Simulation summary

Tl2VF6 (space group Fm-3m), -0.8% uniaxial strain along [111] | SCAN+rVV10 | electron spin polarization in an energy window around EF: 100 % | largest on-site spin moment: 1.011 μ_B
Zr4VCr3Ge4 (space group C2/m) | DFT-r2SCAN (remark: doubtful) | electron spin polarization in an energy window around EF: -0.07 %